Calculated properties

Task: estimate the PBE0 result for rhombohedral PdNiF₆ (space group R3̄, #148).
Answer: calculated band-gap energy 4.38 eV

Task: estimate the HSE06 result for monoclinic Cd₂Zn₃O₅ (space group Cm, #8) (+2.4% strain along [100], no Poisson relaxation).
Answer: calculated band-gap energy 1.60 eV
Experimentally, Cd0.4Zn0.6O (alloy, wurtzite, P63mc) has an optical gap of 2.95 eV (direct, electrodeposited polycrystalline film, optical transmission).